Calculated properties

With r²SCAN, we obtain for cubic NTi [Fm-3m, cubic] (under uniaxial tension along [110], all other stress components relaxed) a length of the most stretched Ti–N bond at 0% tensile strain of 2.116 Å, a length of the most stretched Ti–N bond at 1% tensile strain of 2.123 Å, a length of the most stretched Ti–N bond at 2.5% tensile strain of 2.135 Å, a length of the most stretched Ti–N bond at 5% tensile strain of 2.155 Å, a length of the most stretched Ti–N bond at 7.5% tensile strain of 2.177 Å and a length of the most stretched Ti–N bond at 10% tensile strain of 2.200 Å.